{"formula": "the second transition state in the aqueous cleavage of the Si-O bond of Si(OSiH3)2(SiH3)-OSiH3 (a cluster model of silicon's native oxide) by H3PO4", "case": "3 further explicit waters, etchant at 1 mol/L, associative path; at this point: Si-O breaks and H transfer", "xc": "B3LYP-D4/C-PCM", "Si–O_LG distance (LG: leaving group) [Å]": 1.863, "unsigned wavenumber of the imaginary mode [cm-1]": 514}